When CaMgS2 in P4/mmm is calculated with HSE06, the electron band mass is 0.33 m_0.
We ran PET-OMAD-S (machine-learned potential) on tin lead telluride (SnPbTe2) in P4/mmm, tetragonal and found that its mean atomic volume is 32.3 Å3/atom.
When tungsten germanide (WGe2) in I4/mmm, tetragonal (ε_biax = -2% in the (001) plane) is calculated with r2SCAN, the lattice constant a is 3.257 Å, the c is 8.265 Å, the volumetric mass density is 12.47 g/cm3, the average nearest-neighbour interatomic distance is 2.666 Å, the d_min(W–first shell) is 2.666 Å and the maximum distance from W to its first-shell neighbors is 2.790 Å. Measurements on WGe2 (β, MoSi2 type, I4/mmm) find a = 3.32, c = 8.192 Å (synthesised at high pressure). Measurements on unstrained WGe2 (MoSi2 type, I4/mmm) find a density of 12.1 g/cm³ (X-ray density, Ge-rich limit of homogeneity range, X-ray powder diffraction).
When Sn4Se7S in Cm, monoclinic is calculated with r2SCAN+rVV10, the computed Eg is 0.77 eV.